Computed values

Task: estimate the r2SCAN result for WMoIrPt (Pmmm) (remark: without LO-TO splitting).
Answer: top zone-centre optical mode 189 cm-1

Task: estimate the PBEsol result for Rh6SnSb (Fm-3m).
Answer: lowest ω_opt(Γ) (< 0 if imaginary) 78.76 cm-1, EPC constant λ 0.382 and mean free path of electrons at room temperature 4.460 nm